First-principles data

| crystal | space group | method | result |
|---|---|---|---|
| ScSn2TaO6 | R3 | HSE06+D3 | energy of formation -2.44 eV/atom |
| YScRu₂Rh₂ | Imm2 | linear response in r²SCAN | electron-phonon coupling λ 0.59 |
| covellite CuS | - | r²SCAN+rVV10 | net moment 0.00 μB/atom |
| Ga₄Al₂O₉ | C2/m | an optimally tuned hybrid (PBE-based) | tuned share of exact exchange at short range 28.8 %; spread of the Wannier function that it's tuned on 0.92 Å² |
| Sc₂PbH₂ | P6₃/mmc | r²SCAN | net moment 0.00 μB/atom |
| Sr₃Cd₆Sb₄P₂ | C2/m | r²SCAN+rVV10 | hole mass in the heaviest direction 1.21 mₑ; holes' distance to the next band at their edge 0.06 eV; electrons' least distance to the next band, among the states near their edge 0.33 eV; holes' least distance to the next band, among the states near their edge 0.00 eV; mean mass of the heavier carrier 0.36 mₑ; contrast between the electrons' and the holes' directions 39.3 |
| Tl₃NbO₄ | I-43m | r²SCAN | density 7.93 g/cm³; cohesive energy 4.62 eV/atom |
| NaTl(BH₄)₂ | R-3m | HSE06 | calculated band gap 4.92 eV |
| Cs₂AgLuI₆ | Fm-3m | r²SCAN+rVV10 | volume 41.9 Å³/atom |
| Zr₄RhCu | P4/mmm | r²SCAN | energy of formation -0.35 eV/atom |
| Be₃Ti₂N₄ | P-6m2 | r²SCAN+rVV10 | net moment 0.00 μB/atom |
| Sr₂Cu₃O₅ | Cmmm | r²SCAN, from the optical spectrum | plasma energy of the free electrons 3.32 eV |